When GaAlN2 (space group P3m1) (P3m1 order with 38% unlike pairs) is calculated with DFT-r2SCAN, the mean atomic volume is 11 Å^3/atom.
We ran DFT-r2SCAN on Sr₂MgCl₆ (space group C2/m, #12) and found that its optical transition energy (median) is 10.13 eV.